DFT results

Within PBEsol, LaMnSbO6 (P312, #149) is found to have a lowest zone-centre optic mode frequency (negative when imaginary) of 121.0 1/cm.
Within HSE06, SrZrAu2Zn2 (P-3m1, #164) is found to have a density of electronic states g(E) within roughly 0.2 eV on either side of the Fermi level of 0.527 states/eV per atom.
Within EAM (force field), TaW5 (Cmmm, #65) (-3.6% uniaxial strain along [001], other dimensions held) (remark: without LO-TO splitting) is found to have a maximum zone-center phonon frequency (no LO-TO splitting) of 249 1/cm.
Within r2SCAN+rVV10, V6Sn2O (Fm-3m, #225) is found to have a ΔH_f of -0.50 eV atom⁻¹.
ordered InP0.8Sb0.2 (I-4, #82) was studied in PBEsol, where its ΔH_f equals -0.17 eV atom⁻¹.
ZrPt2S2Se4 (Cm, #8) was studied in optB88-vdW, where its computed bandgap equals 0.52 eV.
Within r2SCAN, PbSnO3 (R-3) (at 3 GPa) is found to have a volume change of -9.899 %.
Within EAM (force field), B20 PtAl (P213, #198) (+2.25% shear strain between [110] and [001]) is found to have a strain energy E_s of 0.491 meV per atom and a shearing stress (τ) of 0.471 GPa.
orthorhombic YInO3 was studied in GAM (remark: doubtful: it includes the strain energy of another functional's geometry), where its ΔH_f equals -2.21 eV atom⁻¹.
full-Heusler VRu2Si (at 10 GPa) was studied in vdW-DF-cx (remark: not the ground state), where its density of electronic states g(E) within roughly 0.2 eV on either side of the Fermi level equals 0.872 states/eV per atom, its avg. Fermi velocity v_F equals 2.023 10⁵ m/s, its spin polarization around the Fermi energy equals 63.63 % and its maximum local spin moment equals 0.701 Bohr magnetons.
Na2Li3InO4 (C2, #5) was studied in HSE06, where its electron effective mass m* equals 0.47 mₑ.
Within PET-OMAD-S (machine-learned potential), Cu2SiSeS3 (P1, #1) is found to have a bulk modulus B_0 of 46 GPa.